Calculated properties

Within DFT-HSE06, CaAuAs (space group P-6m2) (+4.5% uniaxial strain along [1-100]) is found to have a volume of 23.3 Å³ per atom.
monoclinic In2AgZn (space group No. 6) was studied in DFT-r2SCAN, where its v_L (polycrystal) equals 3.160 km s⁻¹, its polycrystalline transverse sound velocity equals 1.462 km s⁻¹ and its Debye characteristic temperature from elastic data equals 177.9 K.